Calculated properties

- non-crystalline Ga-Zn oxide of metal composition Ga:Zn = 1:5, Zn atom (neighbours O at 1.98, 2.05 and 2.16 Å; H at 1.67 Å; nearest metal Zn at 2.85 Å; 1.67 Å from the defect) at interstitial H (charge -1; as H on metal; nearest metals Zn at 1.7 Å, Zn at 1.7 Å, Zn at 2.2 Å, Zn at 2.8 Å and Zn at 3.4 Å): LAK on r2SCAN geometries (remark: such values missed their lab check; a learned potential made the glass; usually not the lowest form at this charge) electric quadrupole interaction constant C_Q(⁶⁷Zn) -23.3 MHz, asymmetry η$_{Q}$ of the quadrupole coupling tensor 0.65